Computed values

compound & symmetry & system & method & vacuum work function [eV] \\
\hline
LaPd5 & P6/mmm & (10-10) surface & r2SCAN meta-GGA & 3.07 \\